Experimentally, unstrained GaSb (sphalerite, F-43m) has a density of 5.66 g/cm³.
Q: What does r2SCAN meta-GGA give for GaSb [R-3m] (-1% uniaxial strain along [0001])?
A: The a-axis length is 4.353 Å, the cell parameter along the c axis is 21.13 Å, the mass density is 5.502 g/cm3, the avg. NN distance rNN is 2.558 Å, the shortest bond length from Ga to its first coordination sphere is 2.450 Å and the maximum first-shell bond length around gallium is 2.665 Å.

Q: What does DFT-LDA give for LaClBrI [R3m, rhombohedral] (remark: doubtful)?
A: The average electron effective mass is 8.39 m_0.

Task: estimate the HISS result for Sr2IrPtN2 [Pmmm, orthorhombic].
Answer: electronic density of states near the Fermi level (within about 0.4 eV) 0.222 states/eV per atom

Task: estimate the HSE06 hybrid DFT result for Cu2HgGeTe2SSe [Cm, monoclinic] (-2.4% uniaxial strain along [001]).
Answer: E(ε) − E(0) 3.110 meV per atom and uniaxial tensile stress (negative in compression) -1.595 GPa

Task: estimate the SCAN result for GeSi3 [R-3] (+0.5% uniaxial strain along [0001]).
Answer: electronic density of states near the Fermi level (within about 0.2 eV) 0.062 states/eV per atom

Task: estimate the HSE06 hybrid DFT result for Ti5S2Se6Te2 [P3m1, trigonal] (+2% biaxial strain in the (0001) plane, other dimensions held).
Answer: computed energy band gap 0.00 eV

Task: estimate the r²SCAN+rVV10 result for Mg2HgZnS4 [I-42m, tetragonal] (remark: doubtful: it includes the strain energy of another functional's geometry).
Answer: formation energy per atom -1.15 eV atom⁻¹

Task: estimate the DFT (PBEsol) result for Ag4Zr2Se3S3 [Cm, monoclinic].
Answer: computed energy band gap 0.49 eV

Task: estimate the r2SCAN meta-GGA result for SiGeO4 [P1, triclinic] (+1% biaxial strain in the (100) plane).
Answer: computed minimum direct energy gap 5.187 eV

Task: estimate the HSE06 hybrid DFT result for CdCo3O4 [P-4m2, tetragonal] (remark: not the ground state).
Answer: formation energy per atom -1.38 eV atom⁻¹

Q: What does rVV10 give for In2IClBr4 [P1, triclinic]?
A: The formation energy per atom is -1.08 eV atom⁻¹.

Task: estimate the r2SCAN meta-GGA result for LaRuGe3 [I4mm, tetragonal].
Answer: resistivity ρ at 300 K 27.8 uOhm cm